Relaxed structures from a DFT study of interstitial H near the interface of Al2O3 on 4H-SiC(0001)

They can include metastable forms and reference structures, such as a clean host or a free molecule. Learned potentials proposed many of the starting structures, and made any amorphous part.

A periodic cell (Al50C75H5O81Si75, charge +1), relaxed in r2SCAN:
286
Lattice="11.0974 0 0 -0.4268 11.0892 0 0.2194 0.2714 24.2736" pbc="T T T"
C 8.179 0.809 0.136
C 7.316 3.765 0.214
C 4.295 4.477 0.206
C 6.479 6.686 0.209
C 8.705 8.935 0.242
C 5.586 9.656 0.173
C 0.031 0.149 0.288
C 5.182 1.551 0.338
C 10.317 3.1 0.252
C 3.417 7.552 0.273
C 0.449 8.206 0.297
C 2.619 10.526 0.315
C 2.226 2.37 0.384
C 1.276 5.256 0.378
C 9.457 6.002 0.419
Si 6.489 0.292 0.813
Si 8.602 2.529 0.809
Si 4.737 6.23 0.773
Si 6.898 8.431 0.775
Si 0.465 1.869 0.905
Si 5.614 3.298 0.87
Si 7.725 5.475 0.896
Si 1.714 7.025 0.906
Si 3.929 9.239 0.915
Si 0.876 9.947 0.854
Si 9.003 10.708 0.883
Si 3.502 1.111 1.016
Si 2.637 4.083 1.008
Si 9.909 7.713 1.017
Si 10.695 4.761 1.065
C 6.467 0.318 2.734
C 8.596 2.542 2.735
C 4.734 6.258 2.709
C 6.909 8.462 2.705
C 0.495 1.835 2.793
C 5.605 3.296 2.766
C 7.73 5.496 2.784
C 1.754 6.988 2.797
C 3.892 9.23 2.784
C 0.908 9.966 2.76
C 9.015 10.683 2.772
C 3.474 1.095 2.851
C 2.616 4.058 2.854
C 10.713 4.767 2.891
C 9.875 7.727 2.859
Si 1.756 0.588 3.43
Si 9.869 1.324 3.403
Si 6.891 2.048 3.38
Si 8.992 4.257 3.439
Si 6.018 5.024 3.395
Si 3.05 5.786 3.433
Si 8.155 7.227 3.416
Si 5.186 7.975 3.366
Si 2.183 8.724 3.412
Si 10.3 9.466 3.425
Si 7.311 10.182 3.389
Si 4.344 10.937 3.425
Si 3.912 2.821 3.452
Si 0.909 3.54 3.474
Si 0.058 6.5 3.476
C 1.76 0.577 5.316
C 9.87 1.321 5.302
C 6.882 2.049 5.285
C 3.902 2.803 5.33
C 0.912 3.533 5.346
C 9.005 4.266 5.324
C 6.021 5.02 5.293
C 3.047 5.765 5.321
C 0.058 6.493 5.347
C 8.156 7.231 5.307
C 5.179 7.971 5.277
C 2.187 8.713 5.307
C 10.302 9.459 5.312
C 7.309 10.18 5.289
C 4.327 10.928 5.31
Si 6.46 0.323 5.925
Si 3.47 1.069 5.936
Si 0.481 1.804 5.947
Si 8.581 2.541 5.935
Si 5.614 3.292 5.928
Si 7.728 5.508 5.933
Si 4.754 6.253 5.934
Si 9.867 7.731 5.938
Si 6.878 8.462 5.931
Si 3.899 9.201 5.931
Si 0.91 9.94 5.943
Si 9.014 10.683 5.928
Si 2.622 4.035 5.951
Si 10.719 4.762 5.955
Si 1.766 6.989 5.954
C 6.45 0.316 7.811
C 3.469 1.064 7.819
C 0.485 1.796 7.829
C 8.578 2.537 7.823
C 5.616 3.29 7.815
C 2.621 4.024 7.833
C 10.721 4.755 7.836
C 7.739 5.509 7.814
C 4.754 6.247 7.823
C 1.764 6.974 7.838
C 9.868 7.728 7.815
C 6.874 8.457 7.819
C 3.893 9.197 7.829
C 0.913 9.926 7.828
C 9.011 10.679 7.814
Si 8.145 0.808 8.447
Si 5.181 1.56 8.433
Si 10.289 3.02 8.447
Si 4.333 4.519 8.446
Si 8.58 8.951 8.45
Si 10.727 11.152 8.447
Si 2.197 2.295 8.453
Si 7.319 3.797 8.457
Si 1.333 5.245 8.465
Si 9.443 6.006 8.453
Si 6.463 6.729 8.467
Si 3.47 7.471 8.466
Si 0.477 8.2 8.463
Si 5.601 9.683 8.472
Si 2.614 10.433 8.465
C 8.123 0.795 10.346
C 5.179 1.567 10.308
C 10.277 3 10.329
C 4.333 4.506 10.341
C 9.46 6.015 10.325
C 8.575 8.951 10.329
C 10.73 11.132 10.335
C 2.202 2.295 10.363
C 7.329 3.81 10.37
C 1.332 5.221 10.369
C 6.469 6.718 10.355
C 3.459 7.461 10.367
C 0.484 8.181 10.362
C 5.589 9.672 10.384
C 2.611 10.44 10.376
Si 0.481 1.777 10.915
Si 8.559 2.516 10.899
Si 5.63 3.285 10.915
Si 2.628 4.018 10.943
Si 8.999 10.667 10.915
Si 6.409 0.313 10.99
Si 3.489 1.083 10.968
Si 10.695 4.741 10.95
Si 7.788 5.548 11.034
Si 4.766 6.235 10.959
Si 1.754 6.934 10.969
Si 9.858 7.733 10.968
Si 6.876 8.435 11.013
Si 3.881 9.181 10.972
Si 0.907 9.899 10.974
H 0.525 1.722 12.39
O 10.588 4.675 12.535
H 4.729 6.203 12.452
O 6.184 0.376 12.631
O 8.429 2.455 12.563
O 5.63 3.214 12.589
O 2.782 4.021 12.624
O 1.83 6.877 12.637
O 9.737 7.896 12.629
O 6.915 8.289 12.615
O 3.759 9.275 12.63
O 0.879 9.696 12.628
O 9.069 10.729 12.556
O 3.631 1.176 12.655
O 8.004 5.685 12.673
Al 4.059 2.939 13.53
Al 4.238 10.85 13.475
Al 9.338 4.096 13.634
Al 8.108 7.396 13.555
Al 6.9 2.347 13.741
Al 1.994 8.472 13.683
Al 10.122 9.432 13.69
Al 9.554 1.04 13.761
Al 2.541 5.415 13.916
O 10.322 2.612 14.112
O 10.429 11.095 14.463
O 7.955 1.021 14.612
O 5.146 1.976 14.638
O 7.73 3.747 14.598
O 2.688 10.096 14.634
O 3.942 4.4 14.706
O 8.687 8.88 14.651
O 2.826 7.067 14.751
O 0.436 8.761 14.792
O 1.264 4.512 14.935
Al 1.041 10.966 14.902
O 1.981 1.584 14.975
Al 0.695 2.758 15.04
O 9.742 5.224 15.024
O 7.587 6.79 15.23
O 5.102 10.525 15.178
Al 7.938 5.112 15.72
Al 6.681 11.194 15.792
Al 0.122 5.445 15.936
Al 3.777 9.599 16.077
Al 4.734 1.324 16.217
Al 8.054 8.343 16.207
Al 4.453 4.348 16.381
Al 2.802 7.127 16.507
O 10.894 2.343 16.599
O 0.914 6.851 16.641
Al 0.316 8.556 16.599
O 0.511 10.567 16.685
O 6.228 4.369 16.763
O 4.487 7.999 16.799
O 6.388 1.375 16.916
O 2.261 8.839 16.894
O 7.346 9.998 16.895
O 4.029 2.731 17.104
O 3.444 11.097 17.074
O 3.254 5.475 17.232
O 8.912 5.072 17.312
O 9.595 8.29 17.26
Al 0.243 0.947 17.537
O 0.371 4.603 17.551
Al 6.834 2.949 17.712
Al 10.029 3.539 17.733
O 7.205 7.43 17.678
Al 1.894 10.341 17.897
O 8.513 2.64 18.156
Al 5.559 7.771 18.187
Al 1.919 4.938 18.321
Al 8.679 6.57 18.25
O 1.823 0.997 18.397
Al 3.275 2.017 18.535
O 9.605 11.206 18.451
O 0.468 8.914 18.675
Al 7.073 10.274 18.672
O 5.499 9.467 18.882
Al 9.818 9.452 18.912
O 10.679 2.552 19.191
O 2.389 3.428 19.198
Al 9.154 1.446 19.434
O 6.123 3.49 19.362
O 2.765 10.02 19.379
O 7.358 0.763 19.544
O 4.619 1.237 19.505
O 5.158 6.551 19.543
O 10.007 6.83 19.486
O 7.897 5.657 19.631
O 1.644 6.091 19.622
O 8.145 9.196 19.553
Al 4.373 10.568 19.665
Al 0.56 7.489 19.763
H 2.747 9.044 19.836
Al 6.275 5.178 19.922
Al 1.018 2.759 20.157
Al 5.952 2.095 20.483
O 2.896 8.147 20.747
Al 9.115 6.075 20.841
O 10.166 9.677 20.759
O 9.711 1.064 21.132
O 1.639 1.357 21.088
Al 4.223 7.086 21.101
O 0.703 4.112 21.235
Al 8.554 9.159 21.387
O 4.474 10.286 21.404
Al 1.621 5.717 21.474
O 4.517 2.634 21.638
O 3.451 5.515 21.646
O 0.387 7.162 21.553
Al -0.107 11.152 21.571
O 8.283 7.356 21.713
O 7.293 2.317 21.767
O 6.443 5.141 21.771
O 5.664 7.912 21.829
O 9.251 4.66 21.958
O 1.14 9.818 21.979
O 7.31 10.329 21.964
Al 2.869 9.479 22.09
Al 3.088 1.541 22.154
Al 8.42 0.908 22.386
Al 7.631 3.927 22.532
Al 5.742 9.643 22.483
Al 6.811 6.804 22.558
Al 4.031 4.123 22.66
Al 0.112 8.562 22.695
Al 10.857 4.134 22.755
O 3.447 8.124 23.115
O 9.451 9.139 23.079
O 2.941 11.13 23.104
O 11.114 0.651 23.168
O 2.647 2.913 23.182
O 1.144 5.322 23.22
H 5.379 1.808 23.52
H 9.723 6.319 23.601

A periodic cell (Al50C75H5O81Si75, charge +1), relaxed in r2SCAN:
286
Lattice="11.0974 0 0 -0.4268 11.0892 0 0.2194 0.2714 24.2736" pbc="T T T"
C 8.187 0.801 0.136
C 10.32 3.09 0.246
C 7.317 3.752 0.212
C 4.299 4.467 0.195
C 6.487 6.675 0.213
C 3.415 7.537 0.239
C 8.716 8.924 0.235
C 5.6 9.649 0.189
C 0.04 0.143 0.288
C 5.186 1.54 0.335
C 0.455 8.199 0.301
C 2.614 10.518 0.325
C 2.228 2.363 0.37
C 1.275 5.246 0.364
C 9.46 5.992 0.413
Si 6.496 0.286 0.816
Si 8.607 2.521 0.807
Si 4.741 6.219 0.759
Si 6.907 8.42 0.778
Si 0.471 1.863 0.903
Si 5.615 3.287 0.865
Si 7.729 5.461 0.895
Si 1.718 7.014 0.896
Si 3.933 9.227 0.9
Si 0.878 9.939 0.865
Si 9.009 10.699 0.877
Si 3.504 1.105 1.013
Si 2.64 4.075 0.996
Si 9.914 7.703 1.014
Si 10.697 4.751 1.057
C 6.471 0.312 2.734
C 8.601 2.535 2.734
C 4.736 6.252 2.7
C 6.916 8.454 2.706
C 3.477 1.09 2.847
C 0.499 1.829 2.791
C 5.607 3.289 2.762
C 2.618 4.051 2.844
C 7.735 5.487 2.782
C 1.759 6.979 2.788
C 3.892 9.219 2.772
C 0.909 9.958 2.765
C 9.02 10.675 2.768
C 10.717 4.76 2.885
C 9.879 7.718 2.856
Si 1.759 0.582 3.43
Si 9.873 1.317 3.401
Si 6.894 2.042 3.378
Si 3.914 2.815 3.448
Si 8.997 4.25 3.438
Si 6.021 5.018 3.389
Si 3.053 5.779 3.427
Si 8.16 7.218 3.416
Si 5.19 7.968 3.36
Si 2.186 8.715 3.409
Si 10.302 9.457 3.426
Si 7.316 10.176 3.388
Si 4.346 10.929 3.418
Si 0.913 3.534 3.47
Si 0.063 6.492 3.471
C 1.762 0.571 5.316
C 9.874 1.314 5.3
C 6.885 2.045 5.283
C 3.904 2.798 5.327
C 0.916 3.527 5.343
C 9.009 4.26 5.322
C 6.024 5.015 5.288
C 3.05 5.759 5.317
C 0.062 6.487 5.344
C 8.161 7.225 5.306
C 5.182 7.966 5.272
C 2.19 8.706 5.305
C 10.305 9.452 5.312
C 7.313 10.175 5.287
C 4.329 10.921 5.304
Si 6.463 0.318 5.921
Si 3.473 1.063 5.934
Si 0.484 1.798 5.946
Si 8.585 2.536 5.932
Si 5.617 3.288 5.925
Si 2.624 4.03 5.949
Si 7.732 5.502 5.93
Si 4.756 6.248 5.931
Si 9.871 7.725 5.938
Si 6.881 8.456 5.928
Si 3.902 9.195 5.928
Si 0.914 9.933 5.943
Si 9.017 10.677 5.927
Si 10.723 4.757 5.954
Si 1.769 6.983 5.953
C 6.453 0.312 7.806
C 3.472 1.06 7.817
C 0.488 1.791 7.829
C 8.582 2.533 7.82
C 5.619 3.287 7.811
C 2.623 4.02 7.831
C 10.724 4.752 7.835
C 7.742 5.504 7.811
C 4.755 6.243 7.821
C 1.766 6.97 7.839
C 9.872 7.723 7.816
C 6.877 8.452 7.816
C 3.896 9.193 7.827
C 0.916 9.921 7.828
C 9.015 10.673 7.813
Si 8.149 0.803 8.442
Si 5.184 1.556 8.43
Si 10.292 3.016 8.447
Si 4.335 4.515 8.445
Si 8.583 8.945 8.449
Si 10.731 11.147 8.449
Si 2.2 2.291 8.453
Si 7.322 3.792 8.454
Si 1.337 5.242 8.466
Si 9.446 6.003 8.453
Si 6.466 6.725 8.463
Si 3.473 7.468 8.466
Si 0.48 8.196 8.468
Si 5.604 9.68 8.468
Si 2.616 10.429 8.466
C 8.127 0.791 10.337
C 5.183 1.565 10.304
C 10.28 2.998 10.331
C 4.335 4.503 10.34
C 9.461 6.014 10.325
C 8.576 8.946 10.329
C 10.733 11.127 10.338
C 2.206 2.293 10.362
C 7.332 3.807 10.366
C 1.336 5.221 10.37
C 6.471 6.713 10.351
C 3.462 7.46 10.369
C 0.485 8.179 10.371
C 5.593 9.671 10.379
C 2.612 10.437 10.378
Si 0.485 1.774 10.915
Si 8.56 2.511 10.894
Si 5.632 3.283 10.912
Si 2.631 4.016 10.945
Si 10.698 4.741 10.949
Si 8.999 10.662 10.912
Si 6.415 0.313 10.984
Si 3.493 1.081 10.968
Si 7.79 5.544 11.031
Si 4.769 6.232 10.958
Si 1.757 6.933 10.975
Si 9.857 7.731 10.978
Si 6.876 8.432 11.009
Si 3.886 9.182 10.974
Si 0.91 9.896 10.986
H 0.534 1.714 12.389
O 10.593 4.689 12.533
H 4.734 6.199 12.451
O 6.198 0.388 12.624
O 8.422 2.437 12.555
O 5.632 3.215 12.586
O 2.783 4.022 12.628
O 1.831 6.877 12.645
O 9.726 7.898 12.642
O 6.906 8.281 12.61
O 3.779 9.285 12.627
O 0.882 9.696 12.644
O 9.056 10.723 12.553
O 3.64 1.175 12.655
O 8.005 5.679 12.67
Al 4.064 2.943 13.529
Al 4.257 10.851 13.468
Al 9.341 4.111 13.631
Al 8.09 7.386 13.558
Al 9.543 1.047 13.745
Al 6.904 2.338 13.734
Al 1.97 8.469 13.706
Al 10.082 9.429 13.716
Al 2.54 5.421 13.923
O 10.324 2.616 14.074
O 10.399 11.093 14.464
O 7.957 1.016 14.614
O 5.15 1.975 14.635
O 7.737 3.743 14.589
O 2.678 10.074 14.641
O 3.951 4.407 14.708
O 8.64 8.881 14.665
O 2.807 7.08 14.766
O 0.414 8.777 14.831
O 1.266 4.519 14.942
Al 1.017 10.956 14.877
O 1.954 1.577 14.953
Al 0.683 2.769 15.019
O 9.75 5.227 15.025
O 7.566 6.77 15.225
O 5.12 10.507 15.152
Al 7.937 5.099 15.724
Al 6.691 11.176 15.791
Al 0.125 5.448 15.955
Al 3.801 9.585 16.056
Al 4.764 1.341 16.223
Al 7.999 8.32 16.215
Al 4.481 4.368 16.378
Al 2.797 7.145 16.524
O 10.843 2.389 16.562
O 0.924 6.86 16.655
Al 0.296 8.557 16.659
O 0.489 10.603 16.684
O 6.259 4.374 16.767
O 4.488 7.983 16.776
O 6.415 1.372 16.91
O 7.294 9.978 16.928
O 2.279 8.875 16.967
O 3.474 11.094 17.033
O 4.089 2.753 17.117
O 3.278 5.489 17.23
O 8.938 5.08 17.305
O 9.527 8.23 17.262
Al 0.222 1.017 17.52
O 0.402 4.611 17.583
Al 6.839 2.94 17.727
Al 10.031 3.565 17.737
O 7.162 7.403 17.681
Al 1.925 10.482 17.775
O 1.851 1.166 18.249
O 8.519 2.667 18.19
Al 8.664 6.573 18.241
Al 5.521 7.73 18.198
Al 1.959 4.962 18.337
O 9.617 11.223 18.439
Al 3.363 2.065 18.572
O 0.36 8.846 18.623
Al 6.96 10.269 18.705
O 5.396 9.428 18.898
Al 9.768 9.473 18.895
O 10.713 2.529 19.159
O 2.456 3.475 19.24
Al 9.155 1.44 19.43
O 6.085 3.422 19.365
O 4.584 1.1 19.531
O 9.995 6.736 19.513
O 2.369 10.377 19.501
O 7.369 0.77 19.551
O 7.849 5.613 19.597
O 1.708 6.153 19.62
O 5.156 6.52 19.561
O 8.1 9.209 19.555
Al 0.516 7.469 19.723
Al 4.116 10.203 19.837
Al 6.235 5.119 19.924
H 1.959 11.161 19.908
Al 1.051 2.766 20.12
Al 5.948 1.948 20.445
O 3.335 8.514 20.589
O 10.154 9.675 20.739
Al 9.047 5.995 20.817
O 1.678 1.319 21.024
O 9.733 1.075 21.131
Al 4.273 7.162 21.113
O 0.709 4.108 21.212
Al 8.558 9.131 21.382
Al 1.634 5.715 21.467
O 0.518 7.217 21.526
O 4.543 10.474 21.527
O 4.515 2.644 21.624
Al -0.133 11.135 21.576
O 3.459 5.58 21.653
O 8.307 7.318 21.705
O 7.28 2.276 21.768
O 6.441 5.126 21.776
O 9.237 4.607 21.945
O 5.727 7.952 21.86
O 1.15 9.814 21.968
O 7.357 10.329 21.979
Al 2.893 9.512 22.108
Al 3.124 1.552 22.151
Al 8.43 0.911 22.383
Al 7.607 3.885 22.529
Al 5.788 9.681 22.508
Al 4.04 4.142 22.634
Al 6.831 6.794 22.566
Al 10.857 4.111 22.74
Al 0.144 8.555 22.698
O 3.424 8.093 23.063
O 9.471 9.118 23.07
O 2.884 11.147 23.124
O 11.149 0.661 23.166
O 2.635 2.919 23.165
O 1.131 5.316 23.205
H 5.387 1.797 23.515
H 9.723 6.31 23.595

A periodic cell (Al50C75H5O81Si75, charge +1), relaxed in r2SCAN:
286
Lattice="11.0974 0 0 -0.4268 11.0892 0 0.2194 0.2714 24.2736" pbc="T T T"
C 8.193 0.817 0.127
C 0.476 8.277 0.132
C 10.359 3.127 0.202
C 7.34 3.776 0.203
C 4.314 4.476 0.186
C 6.5 6.703 0.2
C 0.059 0.122 0.321
C 5.201 1.556 0.345
C 8.682 8.94 0.27
C 5.615 9.678 0.258
C 2.237 2.383 0.389
C 1.312 5.316 0.357
C 9.485 6.022 0.395
C 3.5 7.589 0.373
C 2.62 10.537 0.355
Si 6.508 0.302 0.844
Si 8.633 2.549 0.782
Si 4.775 6.226 0.792
Si 6.904 8.444 0.823
Si 0.48 1.88 0.879
Si 5.636 3.306 0.864
Si 7.752 5.49 0.883
Si 1.738 7.086 0.85
Si 0.901 9.955 0.908
Si 9.009 10.712 0.882
Si 3.518 1.127 1.022
Si 2.656 4.108 0.988
Si 10.731 4.788 1.041
Si 9.943 7.741 0.963
Si 3.955 9.28 0.992
C 8.623 2.555 2.718
C 4.761 6.262 2.722
C 6.923 8.466 2.737
C 6.49 0.339 2.757
C 0.507 1.836 2.774
C 5.626 3.309 2.763
C 2.631 4.072 2.838
C 7.754 5.508 2.773
C 1.776 7.022 2.763
C 9.911 7.742 2.822
C 3.915 9.262 2.846
C 0.93 9.959 2.792
C 9.03 10.692 2.772
C 3.492 1.108 2.858
C 10.739 4.781 2.87
Si 1.773 0.597 3.43
Si 9.885 1.333 3.398
Si 6.915 2.066 3.38
Si 3.929 2.838 3.447
Si 9.017 4.269 3.424
Si 6.042 5.033 3.398
Si 3.064 5.802 3.417
Si 8.185 7.236 3.407
Si 5.204 7.986 3.389
Si 2.209 8.736 3.437
Si 10.316 9.473 3.427
Si 7.328 10.193 3.401
Si 0.927 3.547 3.456
Si 0.086 6.517 3.454
Si 4.366 10.963 3.455
C 1.773 0.586 5.316
C 9.884 1.329 5.298
C 6.9 2.064 5.287
C 3.916 2.817 5.327
C 0.926 3.54 5.332
C 9.023 4.276 5.313
C 6.039 5.03 5.295
C 3.058 5.778 5.311
C 0.076 6.503 5.332
C 8.179 7.239 5.302
C 5.193 7.979 5.293
C 2.202 8.72 5.325
C 10.313 9.466 5.313
C 7.323 10.191 5.298
C 4.343 10.947 5.332
Si 6.477 0.338 5.932
Si 3.482 1.084 5.94
Si 0.492 1.813 5.942
Si 8.597 2.553 5.932
Si 5.629 3.303 5.929
Si 2.633 4.047 5.944
Si 10.735 4.772 5.944
Si 7.747 5.515 5.929
Si 4.766 6.26 5.935
Si 9.884 7.737 5.936
Si 6.895 8.468 5.932
Si 3.915 9.212 5.941
Si 0.922 9.948 5.945
Si 9.027 10.692 5.929
Si 1.779 6.996 5.956
C 6.462 0.326 7.815
C 3.476 1.074 7.821
C 0.493 1.804 7.825
C 8.587 2.546 7.821
C 5.624 3.297 7.817
C 2.627 4.032 7.829
C 10.73 4.763 7.828
C 7.749 5.514 7.813
C 4.76 6.252 7.824
C 1.772 6.979 7.841
C 9.879 7.732 7.814
C 6.885 8.463 7.821
C 3.904 9.205 7.836
C 0.921 9.934 7.829
C 9.022 10.686 7.815
Si 8.156 0.815 8.446
Si 5.188 1.567 8.434
Si 10.297 3.028 8.441
Si 4.339 4.524 8.447
Si 8.59 8.956 8.448
Si 10.736 11.16 8.447
Si 2.202 2.303 8.451
Si 7.326 3.802 8.459
Si 1.339 5.251 8.465
Si 9.452 6.011 8.452
Si 6.471 6.734 8.463
Si 3.479 7.478 8.468
Si 0.485 8.206 8.463
Si 5.612 9.692 8.474
Si 2.622 10.44 8.464
C 8.129 0.799 10.344
C 5.18 1.57 10.308
C 10.28 3.004 10.323
C 4.333 4.51 10.344
C 9.461 6.016 10.328
C 8.578 8.954 10.328
C 10.734 11.138 10.335
C 2.203 2.3 10.359
C 7.33 3.811 10.377
C 1.33 5.225 10.371
C 6.47 6.721 10.35
C 3.464 7.468 10.37
C 0.485 8.186 10.361
C 5.596 9.683 10.387
C 2.614 10.443 10.371
Si 0.482 1.784 10.915
Si 8.566 2.516 10.897
Si 5.626 3.287 10.921
Si 2.627 4.021 10.941
Si 9.004 10.669 10.911
Si 6.415 0.324 10.99
Si 3.487 1.083 10.959
Si 10.693 4.74 10.955
Si 7.786 5.552 11.034
Si 4.769 6.24 10.961
Si 1.755 6.939 10.964
Si 9.858 7.735 10.967
Si 6.877 8.439 11.008
Si 3.887 9.191 10.975
Si 0.911 9.904 10.972
H 0.518 1.737 12.392
O 10.566 4.646 12.539
H 4.735 6.205 12.454
O 6.198 0.422 12.64
O 3.615 1.167 12.646
O 8.44 2.431 12.564
O 5.609 3.194 12.596
O 2.767 4.012 12.623
O 1.819 6.878 12.63
O 9.725 7.89 12.627
O 6.899 8.288 12.609
O 3.779 9.297 12.629
O 0.885 9.707 12.623
O 9.067 10.722 12.555
O 7.983 5.689 12.674
Al 4.034 2.906 13.53
Al 4.238 10.866 13.488
Al 9.317 4.05 13.632
Al 8.081 7.388 13.554
Al 6.872 2.273 13.71
Al 1.967 8.456 13.679
Al 10.086 9.421 13.685
Al 9.538 1.017 13.776
Al 2.519 5.381 13.925
O 10.301 2.585 14.155
O 10.406 11.07 14.482
O 7.937 0.983 14.624
O 5.089 1.897 14.635
O 7.686 3.701 14.567
O 8.638 8.871 14.631
O 2.665 10.06 14.64
O 3.908 4.348 14.714
O 2.786 7.029 14.755
O 0.41 8.741 14.757
O 1.234 4.483 14.944
Al 1.028 10.934 14.895
O 1.965 1.552 14.981
O 9.696 5.192 15.021
Al 0.682 2.726 15.069
O 7.569 6.772 15.243
O 5.076 10.482 15.182
Al 7.885 5.066 15.675
Al 6.647 11.159 15.8
Al 0.076 5.421 15.923
Al 3.743 9.547 16.08
Al 4.684 1.257 16.233
Al 8.053 8.339 16.211
Al 4.399 4.284 16.392
Al 2.754 7.084 16.51
Al 0.275 8.566 16.549
O 10.907 2.296 16.649
O 0.835 6.839 16.63
O 0.523 10.522 16.682
O 6.171 4.317 16.758
O 4.458 7.946 16.788
O 6.342 1.327 16.919
O 2.217 8.779 16.896
O 7.283 9.969 16.927
O 3.981 2.664 17.12
O 3.424 11.013 17.111
O 3.199 5.426 17.207
O 9.598 8.477 17.172
O 8.801 4.943 17.282
Al 0.263 0.873 17.528
O 0.3 4.589 17.544
Al 6.793 2.898 17.699
Al 9.987 3.482 17.742
O 7.206 7.389 17.704
Al 1.879 10.238 17.97
O 8.473 2.556 18.119
Al 5.534 7.723 18.166
Al 1.871 4.903 18.295
Al 8.502 6.338 18.286
O 1.798 0.918 18.436
O 9.632 11.23 18.523
Al 3.232 1.949 18.564
O 0.369 8.914 18.721
Al 6.964 10.268 18.699
Al 9.731 9.435 18.807
O 5.431 9.397 18.904
O 2.335 3.394 19.16
O 10.576 2.633 19.297
O 9.896 6.767 19.306
O 6.067 3.397 19.356
O 4.553 1.104 19.52
Al 9.102 1.452 19.452
O 1.634 6.129 19.533
O 5.155 6.451 19.479
O 2.626 9.81 19.477
O 7.31 0.756 19.576
Al 0.423 7.389 19.61
O 8.116 9.251 19.56
O 7.893 5.51 19.72
Al 4.197 10.403 19.693
Al 6.252 5.063 19.956
Al 0.964 2.877 20.187
Al 5.902 1.979 20.466
H 1.539 9.701 20.562
Al 9.219 6.118 20.857
O 10.09 9.679 20.932
Al 4.261 6.887 21.03
O 1.496 1.427 21.106
O 9.597 1.066 21.199
O 0.74 4.266 21.213
O 2.712 7.655 21.284
O 0.073 7.144 21.417
Al 8.41 9.159 21.402
O 4.38 10.105 21.417
O 3.541 5.305 21.536
Al 1.748 5.957 21.455
Al 10.783 11.316 21.504
O 4.475 2.483 21.645
O 8.23 7.344 21.645
O 1.248 9.774 21.551
O 7.229 2.296 21.776
O 6.417 5.067 21.793
O 5.626 7.773 21.777
O 9.266 4.683 21.97
O 7.129 10.278 21.982
Al 2.88 9.323 22.133
Al 2.991 1.464 22.167
Al 8.232 0.855 22.398
Al 7.659 3.905 22.518
Al 6.809 6.739 22.542
Al -0.079 8.718 22.47
Al 4.054 4.015 22.643
Al 5.567 9.472 22.609
Al 10.912 4.271 22.728
O 9.287 9.108 23.105
O 2.812 11.039 23.121
O 0.265 0.267 23.176
O 2.633 2.877 23.183
O 1.202 5.464 23.187
O 3.85 8.493 23.325
H 5.393 1.791 23.527
H 9.739 6.34 23.578
